Simulation summary

With optPBE-vdW, we obtain for a neutral Sn-on-Nb antisite (site 1 of 2) in SnZnNb4C2 (P-6m2, #187) (vs. pure elements, 32 atoms/cell) (remark: doubtful: it includes the strain energy of another functional's geometry) a formation enthalpy of 4.56 eV.
With r²SCAN, we obtain for Sb on the Sn site in Sn3Zr5P (P6_3/mcm, #193) (substituted fraction x = 1/12) an a-axis lattice constant of 8.595 Å, a cell length c of 5.948 Å, an average nearest-neighbor distance at the 13-coordinate dopant site of 3.228 Å and a relative change in volume per atom of -0.195 %.